Compound & Space group & Case & Theory & Result \\
\hline
Be3TiN3 & P-6m2 & - & r2SCAN+rVV10 & width of the hyperbolic energy window 0.00 eV; C* 0.00; perceptual lightness L* 62; CIELAB a* 0.00; CIELAB yellow-blue coordinate b* 0.00; integrated solar absorptance A$_{sol}$ of an optically flat surface 73 % \\
GeIBr & Pmmn, no. 59 & - & optB86b-vdW & average volume per atom 33.1 A^3/atom \\
LiLu2Ir & Fm-3m & - & r²SCAN & mass density 11.79 g/cm^3; E$_{compound}$ − E$_{competing}$ phases -50 meV/atom; cohesive energy E$_c$ 5.03 eV atom⁻¹; total DOS at the Fermi energy 0.44 per eV per atom \\
Pb2O3 & R-3 & - & r2SCAN with independent particles and r2SCAN's gap & high-frequency dielectric constant ε$_∞$ in the independent-particle approximation 5.64; spread of the absorption onset energy E$_{onset}$ between polarisations 0.09 eV \\
intermetallic Ti$_2$FeRu & Fm$\bar{3}$m, no. 225 & - & PBEsol & calculated band gap 0.00 eV \\
KRuP (potassium ruthenium phosphide) & P4/nmm, no. 129 & - & r2SCAN+rVV10 & net spin moment 0.00 Bohr magnetons per atom \\
Ba3LuSb2O9 & Immm & - & r²SCAN & net spin moment 0.00 Bohr magnetons per atom \\
intermetallic ThRu$_2$Sn$_2$ & I4/mmm, no. 139 & element: Sn & PBEsol, harmonic & minimum PBEsol ω$_{opt}$ at Γ (< 0 if imaginary) 36 cm^-1; PBEsol maximum zone-center phonon frequency without the nonanalytic term 263 cm^-1; lowest phonon frequency at cell-doubling q-points (PBEsol, negative if imaginary) -38 cm^-1; largest imaginary phonon frequency from PBEsol (shown as negative, 0 if none) -38 cm^-1; maximum lattice vibrational frequency at the PBEsol level 266 cm^-1 \\
MoO3·H2O & Cc & - & r2SCAN+rVV10 & net spin moment 0.00 Bohr magnetons per atom \\
intermetallic Yb$_2$InPb$_2$ & Cmmm, no. 65 & - & PBEsol, at 300 K with vibrations & mean atomic volume at room temperature from the PBEsol functional with lattice vibrations 27.08 A^3/atom \\
Li$_3$AgCr$_2$O$_8$ (lithium silver chromium oxide) & P$\bar{1}$, no. 2 & - & r²SCAN & mass density 3.59 g/cm^3; E$_{compound}$ − E$_{competing}$ phases 36 meV/atom; cohesive energy E$_c$ 4.53 eV atom⁻¹ \\
K$_2$CN$_2$ & Cmc2$_1$, no. 36 & - & r²SCAN & ΔE$_f$ -0.57 eV atom⁻¹ \\
Sr$_3$O(O$_2$)$_2$ & I4/mmm, no. 139 & - & r²SCAN & r2SCAN electronic dielectric constant 3.28 \\
La$_2$CCl & R$\bar{3}$m, no. 166 & - & phonons alone in r2SCAN, at 300 K & electronic mean free path ℓ at room temperature 4.9 nm \\
PbNbS$_2$ (lead niobium sulfide) & P6$_3$/mmc, no. 194 & - & PBEsol & fully quasi-harmonic average linear thermal expansivity at room temperature using the PBEsol functional 9.6 ppm/°C; degree of compensation of positive thermal expansion by NTE modes at room temperature, calculated with PBEsol 0.0 % \\
CaGa2S4 & Cccm & - & r²SCAN & mass density 3.29 g/cm^3; E$_{compound}$ − E$_{competing}$ phases 18 meV/atom; cohesive energy E$_c$ 4.10 eV atom⁻¹ \\
BaTaO$_3$Br & Cmc2$_1$, no. 36 & - & r²SCAN & ΔE$_f$ -2.97 eV atom⁻¹ \\
ZnCN$_2$ & R3m, no. 160 & - & HSE06 & total (electronic + ionic) dielectric constant 7.0 \\
A15 Mo$_3$Re & - & - & r²SCAN & mass density 12.66 g/cm^3; E$_{compound}$ − E$_{competing}$ phases 14 meV/atom; cohesive energy E$_c$ 6.10 eV atom⁻¹; total DOS at the Fermi energy 0.74 per eV per atom \\
LiMgSb (lithium magnesium antimonide) & Pnma, no. 62 & - & r2SCAN+rVV10 & average volume per atom 23.5 A^3/atom \\
K$_2$PtP$_2$ (potassium platinum phosphide) & Cmcm, no. 63 & - & an optimally tuned hybrid (PBE-based) & tuned percentage of short-range HF exchange 19.6 %; spread of the Wannier function used for tuning 1.33 Å² \\
LaCoGe$_2$ (lanthanum cobalt germanide) & Cmcm, no. 63 & - & r²SCAN & highest magnetic moment on any atom 1.06 Bohr magnetons; saturation magnetization 0.00 T; absolute spin polarisation at the Fermi level 0.0 %; energy gain of the FM state over the most stable alternative spin configuration -37 meV per magnetic atom \\
intermetallic Y$_7$Pt$_3$ & P6$_3$mc, no. 186 & - & PBEsol & spin polarization of the current (negative for minority spin) 1 % \\
Y$_2$SiO$_4$(CN$_2$) & P$\bar{1}$, no. 2 & - & r2SCAN+rVV10 & net spin moment 0.00 Bohr magnetons per atom \\